Calculations on the reaction Mo(cht)(CO)2* + H2 → Mo(cht)(CO)2(H2) (which leaves the surface) on a-HfO<sub>2</sub>:OH (6.7 per nm²) with Mo(cht)(CO)<sub>2</sub>* from the Mo(cht)(CO)<sub>3</sub> → Mo(cht)(CO)<sub>2</sub>* + CO step (1.19 nm² supercell, gas pressure 10 Pa) with transition-state theory on r²SCAN+rVV10 (remark: not checked against measurements; a higher saddle may lie on the way; one patch of a glass that a learned potential made; the precursor's own reaction is doubtful; the reference surface relaxed to a lower form; the surface rearranged as it relaxed) yield a log10 of the site-normalized net reaction rate in s⁻¹ at 150 °C, with competing channels neglected of -6.1, a log10 of the site-normalized net reaction rate in s⁻¹ at 250 °C, with competing channels neglected of -4.1, a log10 of the site-normalized net reaction rate in s⁻¹ at 350 °C, with competing channels neglected of -2.9 and a log10 of the site-normalized net reaction rate in s⁻¹ at 450 °C, with competing channels neglected of -2.0. Calculations on the reaction C6H15Si* + H2 → C6H16Si + H* at a full inhibitor layer of butyl(dimethylamino)dimethylsilane (bound by SiMe2(nBu)(NMe2) + H* → SiC6H15* + C2H7N; 2.1 per nm²) on amorphous SiO2 with 4.1 OH per nm² (1.45 nm² cell, gas at 10 Pa) with transition-state theory on optB88-vdW//r²SCAN+rVV10 (remark: r2SCAN+rVV10 missed its lab check on layers' densities and losses; one patch of a glass that a learned potential made; the slab has a lower form) yield a log10 of the site-normalized net reaction rate in s⁻¹ at 150 °C, with competing channels neglected of -27.7, a log10 of the site-normalized net reaction rate in s⁻¹ at 250 °C, with competing channels neglected of -22.0, a log10 of the site-normalized net reaction rate in s⁻¹ at 350 °C, with competing channels neglected of -18.1 and a log10 of the site-normalized net reaction rate in s⁻¹ at 450 °C, with competing channels neglected of -15.3. Calculations on the reaction Si2Cl6 → Si(SiCl3)Cl2* + Cl* at a full inhibitor layer of butanethiol (bound by BuSH → C4H9S* + ½ H2; 5.6 per nm²), less one molecule per cell, on bare TiN(100) surface (1.78 nm² supercell, gas pressure 10 Pa) with transition-state theory on optB88-vdW//r²SCAN+rVV10 (remark: not checked against measurements; a product has no bond to the surface, and might desorb; from a constrained structure, not a true saddle; includes a rearrangement of the surface; other bonds change too; the inhibitors move aside, over an unknown barrier; the product can fall back, so it assumes a further step that takes 1 s; the reference layer relaxed to a lower form; the top may be a constrained point on the way into the layer; with estimated vibrations) yield a log10 of the site-normalized net reaction rate in s⁻¹ at 250 °C, with competing channels neglected of -12.6, a log10 of the site-normalized net reaction rate in s⁻¹ at 400 °C, with competing channels neglected of -12.9 and a log10 of the site-normalized net reaction rate in s⁻¹ at 550 °C, with competing channels neglected of -13.1. With transition-state theory on rev-vdW-DF2//r²SCAN+rVV10, we obtain for the reaction SiH(NMe2)3 → Si(NMe2)3* + H* (SiH(NMe2)3 = tris(dimethylamino)silane) at a full inhibitor layer of butanethiol (bound by BuSH → C4H9S* + ½ H2; 6.1 per nm²), less one molecule per cell, on bare W(110) (1.48 nm² cell, gas at 10 Pa) (remark: not checked against measurements; from a constrained structure, not a true saddle; the final products' energy is unknown; the inhibitors move aside, over an unknown barrier; the reference layer relaxed to a lower form; with estimated vibrations) a log10 of the site-normalized net reaction rate in s⁻¹ at 150 °C, with competing channels neglected of -48.8, a log10 of the site-normalized net reaction rate in s⁻¹ at 250 °C, with competing channels neglected of -40.2 and a log10 of the site-normalized net reaction rate in s⁻¹ at 350 °C, with competing channels neglected of -34.4. Calculations on the reaction Ru(chd)(C6H5)* + H2 → Ru(C6H5)(H2)* + chd (with the co-reactant's H-H bond parted) on Cu2O(100) with 5.6 bridging OH per nm² (a model of copper's native oxide), carrying the product of Ru(C6H6)(chd) → C12H13Ru* + H* (by C-H scission, and then H2O leaves to the gas, taking the surface's OH with it) (1.43 nm² cell, gas at 10 Pa) with transition-state theory on r²SCAN+rVV10 (remark: not checked against measurements; a higher saddle may lie on the way; a lower path may exist; an unconfirmed saddle; the precursor's own reaction is doubtful; the saddle may be that of another motion; with estimated vibrations) yield a log10 of the site-normalized net reaction rate in s⁻¹ at 150 °C, with competing channels neglected of -9.9, a log10 of the site-normalized net reaction rate in s⁻¹ at 250 °C, with competing channels neglected of -7.2, a log10 of the site-normalized net reaction rate in s⁻¹ at 350 °C, with competing channels neglected of -5.4 and a log10 of the site-normalized net reaction rate in s⁻¹ at 450 °C, with competing channels neglected of -4.1. Calculations on the reaction HfI4 → HfI3* + I* at a full inhibitor layer of bis(dimethylamino)dimethylsilane (bound by SiMe2(NMe2)2 → SiC6H17N2* + ½ H2; 1.9 per nm²), less one molecule per cell, on clean Ru(0001) surface (1.57 nm² supercell, gas pressure 10 Pa) with transition-state theory on rev-vdW-DF2//r²SCAN+rVV10 (remark: not checked against measurements; from a constrained structure, not a true saddle; no saddle was found; the product can fall back, so it assumes a further step that takes 1 s; with estimated vibrations) yield a log10 of the site-normalized net reaction rate in s⁻¹ at 150 °C, with competing channels neglected of 2.1, a log10 of the site-normalized net reaction rate in s⁻¹ at 250 °C, with competing channels neglected of 1.8 and a log10 of the site-normalized net reaction rate in s⁻¹ at 350 °C, with competing channels neglected of 1.6. Calculations on the reaction C4H9S* + H2O → BuSH + OH* at a full inhibitor layer of butanethiol (bound by BuSH + OH* → C4H9S* + H2O; 4.1 per nm²) on amorphous MoO3 with 4.1 OH per nm² (a model of molybdenum's native oxide) (1.46 nm² cell, gas at 10 Pa) with transition-state theory on optB88-vdW//r²SCAN+rVV10 (remark: r2SCAN+rVV10 missed its lab check on layers' densities and losses; an upper limit; from a constrained structure, not a true saddle; one patch of a glass that a learned potential made; the loss may only thin the layer; with estimated vibrations) yield a log10 of the site-normalized net reaction rate in s⁻¹ at 150 °C, with competing channels neglected of -7.4, a log10 of the site-normalized net reaction rate in s⁻¹ at 250 °C, with competing channels neglected of -5.4, a log10 of the site-normalized net reaction rate in s⁻¹ at 350 °C, with competing channels neglected of -4.0 and a log10 of the site-normalized net reaction rate in s⁻¹ at 450 °C, with competing channels neglected of -2.9. Calculations on the reaction Ru(EtCp)2 → C14H17Ru* + H* (by C-H scission; Ru(EtCp)2 = bis(ethylcyclopentadienyl)ruthenium) at a full inhibitor layer of (dimethylamino)trimethylsilane (bound by SiMe3(NMe2) → SiC5H14N* + ½ H2; 2.0 per nm²), less one molecule per cell, on clean Cu(100) surface (1.01 nm² supercell, gas pressure 10 Pa) with transition-state theory on optB88-vdW//r²SCAN+rVV10 (remark: not checked against measurements; assumes that the H is carried off; crowded by its periodic images; with estimated vibrations) yield a log10 of the site-normalized net reaction rate in s⁻¹ at 150 °C, with competing channels neglected of -0.3, a log10 of the site-normalized net reaction rate in s⁻¹ at 250 °C, with competing channels neglected of -0.4 and a log10 of the site-normalized net reaction rate in s⁻¹ at 350 °C, with competing channels neglected of -0.4. With transition-state theory on rev-vdW-DF2//r²SCAN+rVV10, we obtain for the reaction Si-H* + Hf(MeCp)2Me(OMe) → Si-OMe* + HfH(MeCp)2Me (Hf(MeCp)2Me(OMe) = methoxo(methyl)bis(methylcyclopentadienyl)hafnium) on fully H-covered 4H-SiC(0001) with one adatom on each top Si site (0.98 nm² supercell, gas pressure 10 Pa) (remark: this method missed its lab check on sticking probabilities; a lower path may exist; on the hexagonally stacked one of this polytype's two terraces; with estimated vibrations) a log10 of the site-normalized net reaction rate in s⁻¹ at 150 °C, with competing channels neglected of -30.3, a log10 of the site-normalized net reaction rate in s⁻¹ at 250 °C, with competing channels neglected of -25.5, a log10 of the site-normalized net reaction rate in s⁻¹ at 350 °C, with competing channels neglected of -22.3 and a log10 of the site-normalized net reaction rate in s⁻¹ at 450 °C, with competing channels neglected of -19.9. With transition-state theory on HSE06-D3(BJ)//r²SCAN+rVV10, we obtain for the reaction O-H* + MoCl5 → O-MoCl4* + HCl at a full inhibitor layer of trimethoxy(propyl)silane (bound by Si(nPr)(OMe)3 + H* → SiC5H13O2* + CH4O; 2.0 per nm²), less one molecule per cell, on amorphous WO<sub>3</sub> surface bearing 4.1 OH groups per square nanometer, a model of the native oxide on W metal (1.46 nm² supercell, gas pressure 10 Pa) (remark: not checked against measurements; from a constrained structure, not a true saddle; its electronic state is in doubt; one patch of a glass that a learned potential made; with estimated vibrations) a log10 of the site-normalized net reaction rate in s⁻¹ at 250 °C, with competing channels neglected of -0.2, a log10 of the site-normalized net reaction rate in s⁻¹ at 400 °C, with competing channels neglected of -0.2 and a log10 of the site-normalized net reaction rate in s⁻¹ at 550 °C, with competing channels neglected of -0.2. With transition-state theory on rev-vdW-DF2//r²SCAN+rVV10, we obtain for the reaction SiMe3(NMe2) → SiC4H12N* + CH3* (SiMe3(NMe2) = (dimethylamino)trimethylsilane) on clean a-Al<sub>2</sub>O<sub>3</sub> surface (1.11 nm² supercell, gas pressure 10 Pa) (remark: this method missed its lab check on sticking probabilities; one patch of a glass that a learned potential made; the product can fall back, so it assumes a further step that takes 1 s) a log10 of the site-normalized net reaction rate in s⁻¹ at 150 °C, with competing channels neglected of -0.1, a log10 of the site-normalized net reaction rate in s⁻¹ at 250 °C, with competing channels neglected of 2.1, a log10 of the site-normalized net reaction rate in s⁻¹ at 350 °C, with competing channels neglected of 1.6 and a log10 of the site-normalized net reaction rate in s⁻¹ at 450 °C, with competing channels neglected of -0.6. Calculations on the reaction N-H* + Ru(EtCp)2 → N-Ru(EtCp)* + EtCpH (Ru(EtCp)2 = bis(ethylcyclopentadienyl)ruthenium) at a full inhibitor layer of (3-aminopropyl)triethoxysilane (bound by APTES → SiC9H22NO3* + H*; 1.7 per nm²) on NH<sub>2</sub>/NH-terminated amorphous Si<sub>3</sub>N<sub>4</sub> (4.3 NH<sub>2</sub>/nm², 4.3 NH/nm²) (1.16 nm² supercell, gas pressure 10 Pa) with transition-state theory on optB88-vdW//r²SCAN+rVV10 (remark: not checked against measurements; an unconfirmed saddle; its edge-sharing tetrahedra may be unusually reactive; one patch of a glass that a learned potential made; the reference layer relaxed to a lower form; the separated products may be too high; the slab has a lower form; with estimated vibrations) yield a log10 of the site-normalized net reaction rate in s⁻¹ at 150 °C, with competing channels neglected of -19.6, a log10 of the site-normalized net reaction rate in s⁻¹ at 250 °C, with competing channels neglected of -16.1 and a log10 of the site-normalized net reaction rate in s⁻¹ at 350 °C, with competing channels neglected of -13.7. Calculations on the reaction MoO2Cl2 → MoO2Cl* + Cl* at a full inhibitor layer of phenylphosphonic acid (bound by PhPO3H2 → PC6H6O3* + ½ H2; 2.0 per nm²) on clean Mo(110) surface (1.54 nm² supercell, gas pressure 10 Pa) with transition-state theory on rev-vdW-DF2//r²SCAN+rVV10 (remark: not checked against measurements; an unconfirmed saddle; other bonds change too; the product can fall back, so it assumes a further step that takes 1 s; with estimated vibrations) yield a log10 of the site-normalized net reaction rate in s⁻¹ at 250 °C, with competing channels neglected of -4.5, a log10 of the site-normalized net reaction rate in s⁻¹ at 400 °C, with competing channels neglected of -3.6 and a log10 of the site-normalized net reaction rate in s⁻¹ at 550 °C, with competing channels neglected of -5.0. With transition-state theory on ωB97M-V//r²SCAN+rVV10, we obtain for the reaction Si-H* + HfCp(NMe2)3 → Si-NMe2* + HfH(C5H5)(NMe2)2 (HfCp(NMe2)3 = (cyclopentadienyl)tris(dimethylamido)hafnium) on Si0.5Ge0.5(100)-(2×1), with one H on each dimer atom (1.22 nm² cell, gas at 10 Pa) (remark: r2SCAN+rVV10 missed its lab check on sticking probabilities; one random arrangement of the alloy; with estimated vibrations) a log10 of the site-normalized net reaction rate in s⁻¹ at 150 °C, with competing channels neglected of -5.5, a log10 of the site-normalized net reaction rate in s⁻¹ at 250 °C, with competing channels neglected of -5.0, a log10 of the site-normalized net reaction rate in s⁻¹ at 350 °C, with competing channels neglected of -4.6 and a log10 of the site-normalized net reaction rate in s⁻¹ at 450 °C, with competing channels neglected of -4.2.